Sn diffusion along the (10-12)[1-210] symmetric tilt grain boundary in hcp Ru by r2SCAN (remark: this method missed its lab check) → E_m(Sn_Ru–V_Ru) along [1-210] 2.72 eV, E_m(Sn_Ru–V_Ru) along [10-1-1] 3.24 eV